{"compound": "UNI", "space_group": "P4/nmm, No. 129", "system": "two-dimensional structure, 1L", "method": "LDA+U", "electron affinity (EA) [eV]": 4.2}
{"compound": "InGaNAs", "space_group": "P3m1, No. 156", "system": "(11-20) face, 5.6-Å-thick slab", "method": "WC", "electron affinity (EA) [eV]": 4.7}
{"compound": "KPF6", "space_group": "R-3, No. 148", "system": "(11-20) face, 11.0-Å-thick slab", "method": "r2SCAN+D3(BJ)-ATM", "electron affinity (EA) [eV]": 1.1}
{"compound": "MgBi2O6", "space_group": "P42/mnm", "system": "(001) surface, 4.9 Å film", "method": "HSE06 hybrid DFT", "electron affinity (EA) [eV]": 5.4}
{"compound": "YScAl2N4", "space_group": "R3m, No. 160", "system": "(11-20) face, 4.7-Å-thick slab", "method": "vdW-DF3-opt1", "electron affinity (EA) [eV]": 2.9}
{"compound": "AgIn2SbTe2", "space_group": "Cmc21", "system": "(100) surface, 13.7 Å film", "method": "r2SCAN+D4", "electron affinity (EA) [eV]": 4.0}
{"compound": "ordered In0.5Ga0.5Te", "system": "two-dimensional structure", "method": "DFT (PBEsol)", "remark": "doubtful", "electron affinity (EA) [eV]": 4.0}
{"compound": "SrAuBi", "space_group": "F-43m, No. 216", "system": "(110) face, 5.0-Å-thick slab", "method": "DFT-LDA", "electron affinity (EA) [eV]": 2.4}
{"compound": "Al3P2Sb", "space_group": "Imm2, No. 44", "system": "(010) face, 12.1-Å-thick slab", "method": "mTASK", "electron affinity (EA) [eV]": 3.7}
{"compound": "Sc2Se3", "space_group": "Fddd, No. 70", "system": "(010) face, 8.0-Å-thick slab", "method": "HISS", "electron affinity (EA) [eV]": 3.9}
{"compound": "ScAgP2Se6", "space_group": "P-31c", "system": "sheet, 1 layer", "method": "rVV10", "electron affinity (EA) [eV]": 4.2}
{"compound": "SrCuSeF", "space_group": "P4/nmm, No. 129", "system": "(100) face, 8.0-Å-thick slab", "method": "HSE06 hybrid DFT", "electron affinity (EA) [eV]": 2.2}
{"compound": "Li2MgZnN2", "space_group": "R3m", "system": "(11-20) surface, 6.9 Å film", "method": "SCAN+rVV10", "electron affinity (EA) [eV]": 2.3}
{"compound": "HfSnSSe3", "space_group": "Pm", "system": "sheet, 2 layers", "method": "r2SCAN+D3(BJ)", "electron affinity (EA) [eV]": 6.2}
{"compound": "ErAgTe2", "space_group": "P-421m, No. 113", "system": "(100) face, 3.5-Å-thick slab", "method": "HSE06 hybrid DFT", "remark": "doubtful", "electron affinity (EA) [eV]": 4.2}
{"compound": "SnGe4S3Te2", "space_group": "R3m", "system": "(11-20) surface, 4.0 Å film", "method": "HSE06 hybrid DFT", "electron affinity (EA) [eV]": 3.7}
{"compound": "CuSn2GaO4", "space_group": "C2/m, No. 12", "system": "(100) face, 5.6-Å-thick slab", "method": "DFT (PBEsol)", "electron affinity (EA) [eV]": 2.7}
{"compound": "Ga4N3P", "system": "(11-20) thin film, roughly 8 angstroms thick, using the ordered phase's crystallographic axes, outermost phosphorus atoms replaced by antimony", "method": "HSE12", "electron affinity (EA) [eV]": 3.7}
{"compound": "ordered In0.5Al0.5Se", "space_group": "P-1, No. 2", "system": "(010) face, 15.1-Å-thick slab", "method": "DFT (PBEsol)", "electron affinity (EA) [eV]": 4.1}
{"compound": "Cd2HgO3", "space_group": "Imm2", "system": "(010) surface, 21.7 Å film", "method": "DFT-LDA", "electron affinity (EA) [eV]": 5.9}
{"compound": "CdAlSbS", "space_group": "R3m, No. 160", "system": "(11-20) face, 10.6-Å-thick slab", "method": "DFT (PBEsol)", "electron affinity (EA) [eV]": 4.0}
{"compound": "Pb3S2Br2", "space_group": "C2/m, No. 12", "system": "(001) face, 7.6-Å-thick slab", "method": "DFT (PBEsol)", "electron affinity (EA) [eV]": 3.8}
{"compound": "Mg2BN2Br", "space_group": "C2/c, No. 15", "system": "(001) face, 12.2-Å-thick slab", "method": "DFT (PBEsol)", "electron affinity (EA) [eV]": 2.9}
{"compound": "Sr3Al2O6", "space_group": "I4/mmm, No. 139", "system": "(101) face, 3.7-Å-thick slab", "method": "r2SCAN meta-GGA", "electron affinity (EA) [eV]": 1.8}